Computed values

When the band of the bend of OH bonded to two Hf (mixed with the Hf-O stretch of OH bonded to two Hf; the lower in wavenumber of 2 such; one mode per cell) at the reacting site after the step Hf-O-H* + HfCl4 → Hf-O-HfCl3* + HCl (earlier: HfCl4 binds at O-H and loses Cl as HCl, then H2O replaces the grafted group's Cl with OH, releasing HCl (three times)) on hydroxylated α-cristobalite SiO2(101) (single silanols, 4.9 OH/nm²) (supercell cross-section 1.6 nm²) is calculated with rev-vdW-DF2 (remark: not checked against measurements; the product may have lower forms), the infrared intensity per cell for polarization perpendicular to the surface is 84 km/mol.
We ran r2SCAN+rVV10 on the band of the Ge-H stretch of GeH bonded to three Si (one mode per cell) at the reacting site before the step H* + H* → H2(g) (at the two atoms of one dimer (Si-H and Ge-H)) on otherwise pristine 2×1-reconstructed silicon (001) surface (supercell cross-section 2.4 nm²) (remark: not checked against measurements; this method's intensities are noisy on Si and Ge, and weak ones by twofold or more) and found that its infrared intensity per cell for polarization perpendicular to the surface is 18 km/mol.